Simulation summary

Within r2SCAN+rVV10, C28H18Cl6Cu2N2O16 [P-1] is found to have a heat of formation of -0.46 eV atom⁻¹.
Sc2VCo3 [R-3m] was studied in r2SCAN meta-GGA, where its interband imaginary permittivity ε″ at 3 eV equals 17 and its interband imaginary permittivity ε″ at 5 eV equals 8.8.
Tl2Nb3Cl9 [C2/m] was studied in r2SCAN+rVV10, where its principal component of the electric field gradient at the thallium site equals 7.33 ×10²¹ V/m² and its η of the EFG at Tl equals 0.89.
Within r2SCAN meta-GGA, VFe6Si [P4/mmm] is found to have a plasma energy of 3.98 eV, a Fermi velocity vF (rms) of 3.14 ×10⁵ m/s, a ρλ of 11.7 ×10⁻¹⁶ Ω m², a lowest plasma frequency ωp of 3.53 eV, a highest plasma frequency ωp in any direction of 4.19 eV and a product of resistivity and electron mean free path along the most favourable axis of 11.2 ×10⁻¹⁶ Ω m².
Within r2SCAN meta-GGA, Sr2Rh3PdSb4 [P-4m2] is found to have an average Sr Bader charge of 1.42 e, an average Rh Bader charge of -0.80 e, an average Pd Bader charge of -0.56 e and an average Sb Bader charge of 0.03 e.
Y3ZnIn2 [P-3m1] was studied in r2SCAN meta-GGA, where its average Y Bader charge equals 1.43 e, its average Zn Bader charge equals -1.17 e and its average In Bader charge equals -1.57 e.
TiVAl2 [I4/mmm] was studied in r2SCAN meta-GGA, where its magnetic moment per atom equals 0.09 Bohr magnetons per atom.
U2SbO2 [I4/mmm] was studied in r2SCAN meta-GGA, where its bare conduction-electron plasma energy Ep equals 1.39 eV, its lowest plasmon energy equals 15.57 eV, its αs (opaque sample) equals 63 %, its daylight transmission at 10 nm thickness equals 48 % and its average imaginary part of the interband relative permittivity (800–2500 nm) equals 13.
Within HSE06 hybrid DFT, Ti2O(PO4)2 [C2/m] is found to have a computed minimum vertical gap between the valence and conduction bands of 4.40 eV and a computed band gap including spin-orbit coupling of 4.28 eV.
tricalcium disilicate [Ima2] was studied in GW (G0W0 from r2SCAN), where its computed band-gap energy equals 7.75 eV.
Within r2SCAN meta-GGA, CaCuZnGe2 [I-4m2] is found to have a volume of 18.0 A^3/atom.
NdY3S6 [P21/m] was studied in r2SCAN meta-GGA, where its bulk/shear modulus ratio equals 2.13, its longitudinal acoustic velocity equals 5.41 km/s, its shear wave velocity equals 2.91 km/s, its mean sound speed equals 3.25 km/s, its Debye temperature equals 336 K and its minimum lattice contribution to the thermal conductivity equals 0.76 W m-1 K-1.
MgHfPdAg [F-43m] was studied in r2SCAN meta-GGA, where its N(EF) equals 0.57 per eV per atom.
La2CrRh3As4 [P-4m2] was studied in r2SCAN meta-GGA, where its heat of formation equals -1.01 eV atom⁻¹.
Cs3Ag2I2Br3 [I4/mmm] was studied in HSE06 hybrid DFT, where its computed band-gap energy equals 2.07 eV.
HfMnRh2 [Fm-3m] was studied in r2SCAN meta-GGA, where its N(EF) including spin-orbit coupling equals 0.19 per eV per atom and its cohesive energy including spin-orbit coupling equals 5.77 eV atom⁻¹.
YPd3In2 [Pnma] was studied in r2SCAN meta-GGA, where its minimum Pd–In interatomic distance equals 2.71 angstrom and its minimum Y–Pd interatomic distance equals 2.89 angstrom.
Within r2SCAN meta-GGA, La2PdGa3 [P63/mmc] is found to have a C_abs/V of a small sphere in water (400–700 nm) of 13 μm²/μm³ and a C_abs/V of a small sphere in water (700–1350 nm) of 4.5 μm²/μm³.
Within r2SCAN meta-GGA, Rb2BaMo2O8 [R-3m] is found to have a VB1–VB2 splitting of 0.02 eV.
SrRuO4 [I41/amd] was studied in r2SCAN meta-GGA, where its distance to the convex hull equals 28 meV/atom, its cohesive energy per atom equals 5.02 eV atom⁻¹ and its mass per unit volume equals 4.21 g/cm^3.
Within r2SCAN meta-GGA, TaCoAu [I4mm] is found to have a N(EF) of 0.19 per eV per atom.
V2MoSn [P4/mmm] was studied in r2SCAN meta-GGA, where its wavelength of the dip in R(λ) equals 460 nm and its dip reflectance equals 54 %.
Within r2SCAN+rVV10, BaAg2BiSb [P4/nmm] is found to have a plasma energy of 4.18 eV, a Fermi velocity vF (rms) of 8.39 ×10⁵ m/s, a ρλ of 25.2 ×10⁻¹⁶ Ω m², a lowest plasma frequency ωp of 1.38 eV, a highest plasma frequency ωp in any direction of 5.03 eV and a product of resistivity and electron mean free path along the most favourable axis of 17.7 ×10⁻¹⁶ Ω m².
Na2Fe3(PO4)3 [C2/c] was studied in HSE06 hybrid DFT, where its computed band-gap energy equals 1.09 eV.